First-principles data

clean Si(001)-2×1, reaction Al (adatom) + Si (top layer) → Al (top layer) + Si (adatom) (incorporation of an adatom), 2.36 nm² cell by rev-vdW-DF2//r²SCAN+rVV10 (remark: not checked against measurements) -> incorporation energy (negative if favourable) 0.01 eV
bare AlAs(110) surface, reaction Sb (adatom) + As (top layer) → Sb (top layer) + As (adatom) (incorporation of an adatom), 1.36 nm² surface cell by HSE06-D3(BJ)//r²SCAN+rVV10 (remark: not checked against measurements) -> incorporation energy (negative if favourable) 0.52 eV
clean AlAs(110), reaction P (adatom) + As (top layer) → P (top layer) + As (adatom) (incorporation of an adatom), 1.36 nm² cell by HSE06-D3(BJ)//r²SCAN+rVV10 (remark: not checked against measurements) -> incorporation energy (negative if favourable) -0.25 eV
bare InN(10-10) surface, reaction Be (adatom) + In (top layer) → Be (top layer) + In (adatom) (incorporation of an adatom), 1.61 nm² surface cell by RPBE//r²SCAN+rVV10 (remark: not checked against measurements; a carrier lies partly on the slab's underside) -> incorporation energy (negative if favourable) -1.77 eV
clean Ge(001)-2×1, reaction Si (adatom) + Ge (top layer) → Si (top layer) + Ge (adatom) (incorporation of an adatom), 2.56 nm² cell by RPBE//r²SCAN+rVV10 (remark: not checked against measurements) -> incorporation energy (negative if favourable) -0.30 eV
clean InN(10-10), reaction Si (adatom) + In (top layer) → Si (top layer) + In (adatom) (incorporation of an adatom), 1.61 nm² cell by RPBE//r²SCAN+rVV10 (remark: not checked against measurements; its electronic state is in doubt) -> incorporation energy (negative if favourable) -2.93 eV
bare GaN(11-20) surface, reaction Zn (adatom) + Ga (top layer) → Zn (top layer) + Ga (adatom) (incorporation of an adatom), 1.14 nm² surface cell by ωB97M-V//r²SCAN+rVV10 (remark: not checked against measurements) -> incorporation energy (negative if favourable) 0.25 eV
bare GaAs(110) surface, reaction In (adatom) + Ga (top layer) → In (top layer) + Ga (adatom) (incorporation of an adatom), 1.35 nm² surface cell by r²SCAN+rVV10 (remark: not checked against measurements) -> incorporation energy (negative if favourable) 0.43 eV
clean (110) surface of InP, reaction Ga (adatom) + In (top layer) → Ga (top layer) + In (adatom) (incorporation of an adatom), 1.47 nm² supercell by rev-vdW-DF2//r²SCAN+rVV10 (remark: not checked against measurements) -> incorporation energy (negative if favourable) -0.58 eV
biaxially strained (+1.5%) clean Si(001)-(2×1), reaction As (adatom) + Si (top layer) → As (top layer) + Si (adatom) (incorporation of an adatom), 2.44 nm² surface cell by RPBE//r²SCAN+rVV10 (remark: not checked against measurements) -> incorporation energy (negative if favourable) -0.29 eV
bare AlN(11-20) surface, reaction Ge (adatom) + Al (top layer) → Ge (top layer) + Al (adatom) (incorporation of an adatom), 1.07 nm² surface cell by r²SCAN+rVV10 (remark: not checked against measurements) -> incorporation energy (negative if favourable) 1.18 eV
adsorbate-free Ge(001)-(2×1), reaction As (adatom) + Ge (top layer) → As (top layer) + Ge (adatom) (incorporation of an adatom), 2.56 nm² surface cell by rev-vdW-DF2//r²SCAN+rVV10 (remark: not checked against measurements) -> incorporation energy (negative if favourable) -0.34 eV
bare AlN(10-10) surface, reaction Be (adatom) + Al (top layer) → Be (top layer) + Al (adatom) (incorporation of an adatom), 1.23 nm² surface cell by HSE06-D3(BJ)//r²SCAN+rVV10 (remark: not checked against measurements) -> incorporation energy (negative if favourable) -0.55 eV
clean Si(001)-2×1, with its top layer of Ge, reaction Pb (adatom) + Ge (top layer) → Pb (top layer) + Ge (adatom) (incorporation of an adatom), 2.36 nm² supercell by RPBE//r²SCAN+rVV10 (remark: not checked against measurements) -> incorporation energy (negative if favourable) 0.36 eV
clean As-terminated Si(001)-(2×1), reaction C (adatom) + As (top layer) → C (top layer) + As (adatom) (incorporation of an adatom), 2.36 nm² surface cell by RPBE//r²SCAN+rVV10 (remark: not checked against measurements) -> incorporation energy (negative if favourable) -0.74 eV
bare AlAs(110) surface, reaction In (adatom) + Al (top layer) → In (top layer) + Al (adatom) (incorporation of an adatom), 1.36 nm² surface cell by RPBE//r²SCAN+rVV10 (remark: not checked against measurements) -> incorporation energy (negative if favourable) 1.04 eV